{"compound": "NbN", "space_group": "Fm-3m", "system": "under a constant hydrostatic pressure of 4 GPa, in tension along [100], other stresses relaxed, stress and strain counted from the hydrostatic state", "method": "DFT-r2SCAN", "remark": "in r2SCAN the structure is unstable, or nearly so, even before it's strained", "transverse strain (along [010], at 15% tensile strain) [%]": -2.4, "transverse strain (along [010], at 17.5% tensile strain) [%]": -2.8}
{"compound": "amorphous In-Ga-Zn oxide (In:Ga:Zn = 1:1:2)", "system": "In atom (bonded to 6 O at 2.05 to 2.26 Å), defect-free, quenched sample 7", "method": "DFT-r2SCAN", "remark": "such values missed their lab check, which had only other elements; a learned potential made the glass", "quadrupole coupling C_Q of ¹¹⁵In [MHz]": 190, "field-gradient asymmetry η": 0.56}
{"compound": "amorphous indium-zinc oxide (2:1 In:Zn)", "system": "In atom (with a share of the trapped electrons; neighbours O at 2.19, 2.22, 2.26 and 2.27 Å; nearest metal In at 2.85 Å; 2.15 Å from the defect) at an O vacancy (charge 0; the missing O was bonded to 3 In and 1 Zn; nearest metals In at 2.0 Å, In at 2.1 Å, In at 2.5 Å, Zn at 2.8 Å and In at 3.0 Å)", "method": "LAK on r2SCAN geometries", "remark": "such values missed their lab check, which had only other elements; a learned potential made the glass; it may ionize in a larger cell; the sign means little, as η is near 1", "quadrupole coupling C_Q of ¹¹⁵In [MHz]": 108, "field-gradient asymmetry η": 0.96}
{"compound": "bixbyite In2O3", "space_group": "Ia-3, no. 206", "system": "pair made of zinc replacing indium and nitrogen replacing oxygen, charge -1, spin 1/2, on the In site with 6 O at a mean 2.19 Å, about C1 symmetry, nucleus: O with 3 In at 2.13 to 2.22 Å and 1 Zn at 2.20 Å, 2.92 Å from the atom with the most spin", "method": "r2SCAN on HSE06 geometries", "quadrupole coupling eQVzz/h of ¹⁷O [MHz]": 1.60, "net spin on the atom (in its Voronoi cell) [electrons]": 0.024}
{"compound": "zero-bias MIM junction of FE Hf0.5Zr0.5O2(001) (Pca2_1) with W(110) on both sides", "system": "8 cation monolayers, chemically ordered alloy, epitaxially strained bcc W, ideal abrupt monodomain, nonpolar reference cubic fluorite, Ti substituted for the electrode metal in the plane next to the film at the top interface, P pointing toward the bottom, away from the top interface", "method": "PBEsol on r2SCAN+rVV10 geometries", "remark": "not checked against measurements", "out-of-plane electric field in the film (negative if it opposes the polarization) [MV/cm]": 4.7}
{"compound": "N2H4 on GaN(0001), top Ga atoms three-quarters NH2-terminated and one-quarter NH3-terminated", "system": "adsorbed as the whole molecule, 0.95 per square nanometre", "method": "r2SCAN+rVV10", "remark": "the slab has an unscreened polarization field", "shortest hydrogen bond (N-H···N, from the adsorbate's H to the acceptor) [Å]": 2.37, "largest change in N-H bond length on adsorption [Å]": 0.006, "largest change in N-N bond length on adsorption [Å]": 0.000}
{"compound": "amorphous gallium-zinc oxide (5:1 Ga:Zn)", "system": "O atom (of a hydroxyl; neighbours Ga at 1.85 Å (which has 4 O), Zn at 2.12 Å (4 O); H at 0.982 Å; 0.98 Å from the defect) at interstitial H (charge +1; as a hydroxyl; nearest metals Ga at 2.3 Å, Zn at 2.4 Å, Zn at 2.8 Å, Ga at 3.0 Å and Ga at 3.3 Å)", "method": "LAK with a full core hole on r2SCAN geometries", "remark": "such values missed their lab check; a learned potential made the glass", "shift of the onset of the O K-edge absorption (relative to the same atom without the defect) [eV]": 1.91, "shift of the centroid of the O K-edge absorption (relative to the same atom without the defect) [eV]": 0.54}
{"compound": "isolated-molecule dissociation AlCl2(hmds) → AlCl2 + hmds", "system": "hmds: bis(trimethylsilyl)amido", "method": "r2SCAN-D4//ωB97X-D3(BJ)", "remark": "not checked against measurements", "bond dissociation energy at 0 K [eV]": 4.57}
{"compound": "amorphous In-Ga-Zn-O (In:Ga:Zn = 1:3:2)", "system": "O atom (bonded to 1 In, 1 Ga and 1 Zn at 1.92 to 2.05 Å), defect-free quenched configuration #8", "method": "HSE06 on r2SCAN geometries", "remark": "such values missed their lab check; a learned potential made the glass", "quadrupole coupling C_Q of ¹⁷O [MHz]": 3.73}
{"compound": "amorphous In-Ga-Zn oxide (In:Ga:Zn = 4:1:1)", "system": "O atom (bonded to 2 In and 1 Ga; 3.69 Å from the defect) at interstitial H (charge +1; as a hydroxyl; nearest metals Zn at 2.4 Å, Zn at 2.5 Å, In at 2.6 Å, Ga at 2.6 Å and Ga at 2.8 Å)", "method": "HSE06 on r2SCAN geometries", "remark": "such values missed their lab check; a learned potential made the glass", "quadrupole coupling C_Q of ¹⁷O [MHz]": 5.94}
{"compound": "bond-breaking step COOH* → CO2* + hydrogen adatom on rhodium (211) with a preadsorbed CO density of 5.6 nm⁻²", "system": "periodic surface cell of 1.07 square nanometres", "method": "rev-vdW-DF2", "remark": "not checked against measurements", "reaction energy (each species adsorbed separately) [eV]": 0.09}
{"compound": "reaction 2 NiCp(NO)(g) + 5/2 [AlH(CH3)2]2(g) → Ni2Al3(s) + 2 AlCp(g) + 2 CO(g) + 3/2 H2(g) + N2(g) + 8 CH4(g)", "method": "rev-vdW-DF2", "remark": "this method missed its lab check, putting depositions too far uphill", "electronic reaction energy [eV]": -5.96, "reaction free energy with each gas at 1 bar (200 °C) [eV]": -11.63, "reaction free energy with each gas at 1 bar (300 °C) [eV]": -12.77, "reaction free energy with each gas at 1 bar (400 °C) [eV]": -13.88}